DFT results

| formula | space group | case | functional | energy of formation [eV] |
|---|---|---|---|---|
| Ba5 Bi1 Ge2 | I4/mcm, No. 140 | neutral interstitial barium, 32-atom host supercell, chemical potentials taken from the elemental phases | PET-MAD-S 1.6 (machine-learned potential) | 1.83 |